compound; symmetry; system; functional; remark; result
tetragonal BaCuSn3; I4mm, #107; -1% biaxial strain parallel to (100); DFT-r2SCAN; -; "density of states within about 0.2 eV of the Fermi level 0.244 states/eV per atom; energy relative to the unstrained cell 1.288 meV/atom; mean in-plane stress, positive in tension -0.691 GPa"
tetragonal AlIr2SiSr2; P4mm, #99; -3% biaxial strain parallel to (001); DFT-HSE06; -; density of states within about 0.2 eV of the Fermi level 0.542 states/eV per atom
Hf2Pd3Ag; P4mm; -0.5% uniaxial strain along [001]; DFT-HSE06; -; "density of states within about 0.2 eV of the Fermi level 0.270 states/eV per atom; energy relative to the unstrained cell 0.248 meV/atom; uniaxial stress, positive in tension -0.975 GPa"
cubic BaCaFeO6Sr; F-43m, #216; -; DFT (LDA); -; "density of states within about 0.2 eV of the Fermi level 0.402 states/eV per atom; spin polarisation near the Fermi level -84.79 %; largest spin moment on one atom 2.248 μB"
PtAg3; Pm-3m; +3% uniaxial strain along [111], other dimensions held; DFT-HSE06; -; "density of states within about 0.2 eV of the Fermi level 0.244 states/eV per atom; mean Fermi velocity 11.20 10⁵ m/s; energy relative to the unstrained cell 8.300 meV/atom; uniaxial stress, positive in tension 5.243 GPa"
monoclinic AuCa2Ga3; Cm, #8; -2.4% axial strain along [001] at fixed cross-section; DFT-r2SCAN; -; "density of states within about 0.2 eV of the Fermi level 0.348 states/eV per atom; energy relative to the unstrained cell 3.702 meV/atom; uniaxial stress, positive in tension -2.545 GPa"
trigonal Ga2MnNi3; P-3m1, #164; +0.75% biaxial strain parallel to (0001); MS-PBEl; -; "density of states within about 0.2 eV of the Fermi level 0.593 states/eV per atom; spin polarisation near the Fermi level -25.86 %; largest spin moment on one atom 3.726 μB"
trigonal Au2CuPt3; P-3m1, #164; -; r2SCAN+rVV10; -; density of states within about 0.2 eV of the Fermi level 0.493 states/eV per atom
TiAuIn2; P4/mmm; -3.6% uniaxial strain along [001], other dimensions held; DFT-HSE06; -; "density of states within about 0.2 eV of the Fermi level 0.420 states/eV per atom; mean Fermi velocity 5.339 10⁵ m/s; energy relative to the unstrained cell 13.41 meV/atom; uniaxial stress, positive in tension -6.687 GPa"
Al2Ir; C2/m; -; DFT (LDA); -; density of states within about 0.2 eV of the Fermi level 0.380 states/eV per atom
Zr2MoAu; P4/mmm; +0.75% shear strain between [100] and [001]; MS-PBEl; -; "density of states within about 0.2 eV of the Fermi level 0.778 states/eV per atom; mean Fermi velocity 4.015 10⁵ m/s; energy relative to the unstrained cell 0.107 meV/atom; shear stress 0.254 GPa"
Cr3Si-type GeV3; -; [001]–[110] shear strain: +2.4%; DFT-r2SCAN; -; "density of states within about 0.2 eV of the Fermi level 1.391 states/eV per atom; energy relative to the unstrained cell 0.986 meV/atom; shear stress 1.179 GPa"
ScZnCoGa; F-43m; -; WC; -; "density of states within about 0.2 eV of the Fermi level 0.712 states/eV per atom; mean Fermi velocity 3.509 10⁵ m/s"
orthorhombic Lu3P2Se; Immm, #71; -; DFT-HSE06; -; density of states within about 0.2 eV of the Fermi level 0.199 states/eV per atom
trigonal CMn2; P-3m1, #164; lattice fixed to that of CV2; r2SCAN+SOC; -; "density of states within about 0.2 eV of the Fermi level 0.607 states/eV per atom; largest spin moment on one atom 2.882 μB; largest orbital moment on one atom, in size 0.002 μB"
orthorhombic PSTi; Immm, #71; -; HISS+SOC; -; density of states within about 0.2 eV of the Fermi level 0.113 states/eV per atom
hexagonal CGaW2; P6_3/mmc, #194; pressure: 1.5 GPa; DFT-HSE06; -; density of states within about 0.2 eV of the Fermi level 0.418 states/eV per atom
IrPt3Rh4; R-3m; at 4.5 GPa; optB88-vdW; -; density of states within about 0.2 eV of the Fermi level 1.594 states/eV per atom
orthorhombic Ir2RuW; Amm2, #38; -; DFT-r2SCAN; -; density of states within about 0.2 eV of the Fermi level 0.391 states/eV per atom
rhombohedral C3Ta2TiV; R3m, #160; -; DFT-r2SCAN; -; density of states within about 0.2 eV of the Fermi level 0.627 states/eV per atom
Fe5Ni; P4/mmm; +3% uniaxial strain along [001]; DFT (LDA); not the ground state; "density of states within about 0.2 eV of the Fermi level 0.886 states/eV per atom; spin polarisation near the Fermi level -23.58 %; largest spin moment on one atom 2.450 μB"
tetragonal NbRhZn; I4mm, #107; -; DFT-PBEsol; -; "density of states within about 0.2 eV of the Fermi level 0.680 states/eV per atom; mean Fermi velocity 2.934 10⁵ m/s; Drude plasma energy (mean over directions) 3.521 eV; Drude plasma energy (in the basal plane) 3.421 eV; Drude plasma energy (along c) 3.712 eV; resistivity times mean free path, ρλ (mean over directions) 14.23 10⁻¹⁶ Ω m²"
cubic MoTa2Ti; F-43m, #216; lattice fixed to that of TiV2Mo; DFT (LDA); -; "density of states within about 0.2 eV of the Fermi level 1.091 states/eV per atom; mean Fermi velocity 5.831 10⁵ m/s"
tetragonal ordered Mg0.5Zn0.5Lu; P4/mmm, #123; -; DFT-r2SCAN; -; "density of states within about 0.2 eV of the Fermi level 0.755 states/eV per atom; mean Fermi velocity 3.386 10⁵ m/s; Drude plasma energy (mean over directions) 4.005 eV; Drude plasma energy (in the basal plane) 3.855 eV; Drude plasma energy (along c) 4.288 eV; resistivity times mean free path, ρλ (mean over directions) 13.75 10⁻¹⁶ Ω m²"
Nb2Ru; P-3m1; at 8 GPa; r2SCAN+D3(BJ); -; density of states within about 0.2 eV of the Fermi level 0.429 states/eV per atom
tetragonal Au2Nb3; I4/mmm, #139; +1.5% [100] uniaxial strain; DFT-PBEsol; -; "density of states within about 0.2 eV of the Fermi level 0.672 states/eV per atom; energy relative to the unstrained cell 1.654 meV/atom; uniaxial stress, positive in tension 1.911 GPa"
trigonal GaSc3Zn2; P-3m1, #164; -; HSEsol+SOC; -; density of states within about 0.2 eV of the Fermi level 0.500 states/eV per atom
HfNb5Pd2; Immm; -2% biaxial strain in the (100) plane; DFT-HSE06; -; "density of states within about 0.2 eV of the Fermi level 0.750 states/eV per atom; energy relative to the unstrained cell 4.061 meV/atom; mean in-plane stress, positive in tension -2.181 GPa"
orthorhombic AsGa2InN2; Imm2, #44; -; DFT-HSE06; -; "density of states within about 0.2 eV of the Fermi level 0.075 states/eV per atom; shear modulus (Hill average) 52.91 GPa; Young's modulus (Hill average) 138.7 GPa; Poisson's ratio (Hill average) 0.311; Vickers hardness (empirical estimate) 7.990 GPa; longitudinal speed of sound in a polycrystal 5.575 km/s"
cubic IrMgRuTi; F-43m, #216; -; mTASK; -; "density of states within about 0.2 eV of the Fermi level 0.571 states/eV per atom; mean Fermi velocity 5.446 10⁵ m/s"
CaInAlGe2; P3m1; on the lattice of SrInAlGe2; rev-vdW-DF2; -; density of states within about 0.2 eV of the Fermi level 0.136 states/eV per atom
tetragonal GaIn2Zr; I4/mmm, #139; pressure: 1 GPa; DFT (LDA); -; "density of states within about 0.2 eV of the Fermi level 0.289 states/eV per atom; mean Fermi velocity 7.396 10⁵ m/s"